gas-phase oxidative addition Ir(MeCp) + HBr → IrH(MeCp)Br
functional: r2SCAN-D4//ωB97X-D3(BJ)
remark: the same calculation in ωB97M-V missed its lab check on transition metals' reaction enthalpies; strong spin-orbit coupling is left out
reaction enthalpy at 298 K: -373.0 kJ/mol

gas-phase ligand-exchange reaction WHBr<sub>4</sub> + SiH<sub>4</sub> → WH<sub>2</sub>Br<sub>3</sub> + SiH<sub>3</sub>Br
functional: PW6B95-D3(BJ)//ωB97X-D3(BJ)
remark: not checked against measurements; strong spin-orbit coupling is left out
reaction enthalpy at 298 K: 7.2 kJ/mol

SiCl<sub>4</sub> + GeH<sub>3</sub> → SiCl<sub>3</sub> + GeH<sub>3</sub>Cl (abstraction, gas phase)
functional: ωB97M-V//ωB97X-D3(BJ)
reaction enthalpy at 298 K: 56.2 kJ/mol
Gibbs energy of reaction at 100 °C and 1 bar: 47.7 kJ/mol
Gibbs energy of reaction at 200 °C and 1 bar: 45.5 kJ/mol
Gibbs energy of reaction at 300 °C and 1 bar: 43.4 kJ/mol
Gibbs energy of reaction at 400 °C and 1 bar: 41.3 kJ/mol

the gas-phase protolysis MoOCl2I2 + HI → MoOClI3 + HCl
functional: ωB97M-V//ωB97X-D3(BJ)
remark: this method missed its lab check on transition metals' reaction enthalpies
reaction enthalpy at 298 K: -3.1 kJ/mol
Gibbs energy of reaction at 100 °C and 1 bar: 2.0 kJ/mol
Gibbs energy of reaction at 200 °C and 1 bar: 3.3 kJ/mol
Gibbs energy of reaction at 300 °C and 1 bar: 4.6 kJ/mol
Gibbs energy of reaction at 400 °C and 1 bar: 5.9 kJ/mol

W(CH<sub>3</sub>)<sub>6</sub> + SiH<sub>4</sub> → W(SiH<sub>3</sub>)(CH<sub>3</sub>)<sub>5</sub> + CH<sub>4</sub> (silylation, gas phase)
functional: PW6B95-D3(BJ)//ωB97X-D3(BJ)
remark: not checked against measurements
reaction enthalpy at 298 K: -67.6 kJ/mol

the gas-phase ligand exchange Sc(MeCp)3 + AlCl3 → Sc(MeCp)2Cl + Al(MeCp)Cl2
functional: PBE0-D3(BJ)//ωB97X-D3(BJ)
remark: not checked against measurements
reaction enthalpy at 298 K: -63.8 kJ/mol

Ga(C<sub>2</sub>H<sub>5</sub>)<sub>3</sub> + CF<sub>3</sub> → Ga(C<sub>2</sub>H<sub>4</sub>)(C<sub>2</sub>H<sub>5</sub>)<sub>2</sub> + CHF<sub>3</sub> (abstraction, gas phase)
functional: ωB97M-V//ωB97X-D3(BJ)
reaction enthalpy at 298 K: -73.0 kJ/mol
Gibbs energy of reaction at 100 °C and 1 bar: -70.8 kJ/mol
Gibbs energy of reaction at 200 °C and 1 bar: -70.8 kJ/mol
Gibbs energy of reaction at 300 °C and 1 bar: -71.0 kJ/mol
Gibbs energy of reaction at 400 °C and 1 bar: -71.4 kJ/mol

the gas-phase ligand exchange Pt(CH3)2(CO)2 + SiH3N(CH3)2 → Pt(N(CH3)2)(CH3)(CO)2 + SiH3CH3
functional: CCSD(T)//ωB97X-D3(BJ)
remark: not checked against measurements
reaction enthalpy at 298 K: 51.2 kJ/mol

the gas-phase oxidative addition Ir(Me-amd)(CO)2 + SiH2Cl2 → Ir(Me-amd)(SiH2Cl)Cl(CO)2, Me-amd: N,N'-dimethylacetamidinate
functional: r2SCAN-D4//ωB97X-D3(BJ)
remark: the same calculation in ωB97M-V missed its lab check on transition metals' reaction enthalpies; the path may end in a higher isomer of the product
reaction enthalpy at 298 K: -42.3 kJ/mol

the gas-phase protolysis GeH4 + CH3SH → GeH3SCH3 + H2
functional: PBE0-D3(BJ)//ωB97X-D3(BJ)
reaction enthalpy at 298 K: -28.7 kJ/mol

gas-phase ligand-exchange reaction HfH<sub>3</sub>(CH<sub>3</sub>O) + AlH<sub>3</sub> → HfH<sub>4</sub> + AlH<sub>2</sub>(CH<sub>3</sub>O)
functional: CCSD(T)//ωB97X-D3(BJ)
remark: not checked against measurements
reaction enthalpy at 298 K: 93.2 kJ/mol

gas-phase I/N(CH<sub>3</sub>)<sub>2</sub> exchange between HfI<sub>4</sub> and Al(N(CH<sub>3</sub>)<sub>2</sub>)3 yielding Hf(N(CH<sub>3</sub>)<sub>2</sub>)I3 and Al(N(CH<sub>3</sub>)<sub>2</sub>)2I
functional: PW6B95-D3(BJ)//ωB97X-D3(BJ)
remark: not checked against measurements
reaction enthalpy at 298 K: -24.1 kJ/mol

gas-phase ligand-exchange reaction NiHCl + BH<sub>3</sub> → NiH<sub>2</sub> + BH<sub>2</sub>Cl
functional: ωB97M-V//ωB97X-D3(BJ)
remark: not checked against measurements; a ground state's spin is unsure
reaction enthalpy at 298 K: 48.4 kJ/mol
Gibbs energy of reaction at 100 °C and 1 bar: 47.7 kJ/mol
Gibbs energy of reaction at 200 °C and 1 bar: 47.6 kJ/mol
Gibbs energy of reaction at 300 °C and 1 bar: 47.5 kJ/mol
Gibbs energy of reaction at 400 °C and 1 bar: 47.4 kJ/mol

gas-phase protolysis MoH2Cp2 + (CH3)2NNH2 → MoH(CH3N(CH3)NH)Cp2 + H2
functional: PW6B95-D3(BJ)//ωB97X-D3(BJ)
remark: the same calculation in ωB97M-V missed its lab check on transition metals' reaction enthalpies
reaction enthalpy at 298 K: 53.3 kJ/mol

gas-phase oxidative addition RhCp + SiHCl3 → RhH(SiCl3)Cp
functional: r2SCAN-D4//ωB97X-D3(BJ)
remark: the same calculation in ωB97M-V missed its lab check on transition metals' reaction enthalpies; an atom bridges the metal and another atom in the product
reaction enthalpy at 298 K: -252.9 kJ/mol

gas-phase abstraction Rh(MeCp)(chd) + F → Rh(cyclo[C(CH2)CHCHCHCH])(chd) + HF, chd: 1,3-cyclohexadiene
functional: r2SCAN-D4//ωB97X-D3(BJ)
remark: the same calculation in ωB97M-V missed its lab check on transition metals' reaction enthalpies
reaction enthalpy at 298 K: -195.4 kJ/mol

the gas-phase protolysis Ti(CH3)2Cp2 + HCl → Ti(CH3)2CpCl + CpH
functional: r2SCAN-D4//ωB97X-D3(BJ)
remark: the same calculation in ωB97M-V missed its lab check on transition metals' reaction enthalpies
reaction enthalpy at 298 K: -32.0 kJ/mol

gas-phase ligand-exchange reaction SiH(CH<sub>3</sub>)<sub>3</sub> + SiCl(CH<sub>3</sub>)<sub>3</sub> → SiHCl(CH<sub>3</sub>)<sub>2</sub> + Si(CH<sub>3</sub>)<sub>4</sub>
functional: ωB97M-V//ωB97X-D3(BJ)
remark: not checked against measurements
reaction enthalpy at 298 K: 6.2 kJ/mol
Gibbs energy of reaction at 100 °C and 1 bar: 7.5 kJ/mol
Gibbs energy of reaction at 200 °C and 1 bar: 7.7 kJ/mol
Gibbs energy of reaction at 300 °C and 1 bar: 8.0 kJ/mol
Gibbs energy of reaction at 400 °C and 1 bar: 8.3 kJ/mol

gas-phase abstraction Ta((CH3)3CN)(N(CH3)2)3 + OH → Ta(CH3C(CH2)(CH3)N)(N(CH3)2)3 + H2O
functional: PBE0-D3(BJ)//ωB97X-D3(BJ)
remark: the same calculation in ωB97M-V missed its lab check on transition metals' reaction enthalpies
reaction enthalpy at 298 K: -63.6 kJ/mol

protolytic cleavage of a ligand from ScBr<sub>3</sub> by (CH<sub>3</sub>)<sub>3</sub>CNH<sub>2</sub> yielding Sc((CH<sub>3</sub>)<sub>3</sub>CNH)Br<sub>2</sub> and HBr in the gas phase
functional: PW6B95-D3(BJ)//ωB97X-D3(BJ)
remark: the same calculation in ωB97M-V missed its lab check on transition metals' reaction enthalpies
reaction enthalpy at 298 K: 81.6 kJ/mol

the gas-phase protolysis SiF3OCH3 + CH3OH → SiF2(OCH3)2 + HF
functional: r2SCAN-D4//ωB97X-D3(BJ)
reaction enthalpy at 298 K: 33.4 kJ/mol

bimolecular gas-phase exchange RhCl3 + SiH2Cl2 → RhHCl2 + SiHCl3
functional: CCSD(T)//ωB97X-D3(BJ)
remark: not checked against measurements; a ground state's spin is unsure; a large T1 diagnostic
reaction enthalpy at 298 K: -111.4 kJ/mol

gas-phase formation of Hf(CH<sub>3</sub>CH<sub>2</sub>O)F<sub>3</sub> and HF from HfF<sub>4</sub> and CH<sub>3</sub>CH<sub>2</sub>OH by protonolysis
functional: PBE0-D3(BJ)//ωB97X-D3(BJ)
remark: the same calculation in ωB97M-V missed its lab check on transition metals' reaction enthalpies
reaction enthalpy at 298 K: 26.7 kJ/mol

gas-phase protolysis Ir(acac)(cod) + CH3CH(CH3)OH → Ir(CH3CH(CH3)O)(cod) + Hacac, Hacac: acetylacetone (enol), acac: acetylacetonate, cod: 1,5-cyclooctadiene
functional: ωB97M-V//ωB97X-D3(BJ)
remark: this method missed its lab check on transition metals' reaction enthalpies
reaction enthalpy at 298 K: 137.6 kJ/mol
Gibbs energy of reaction at 100 °C and 1 bar: 135.2 kJ/mol
Gibbs energy of reaction at 200 °C and 1 bar: 134.6 kJ/mol
Gibbs energy of reaction at 300 °C and 1 bar: 134.1 kJ/mol
Gibbs energy of reaction at 400 °C and 1 bar: 133.5 kJ/mol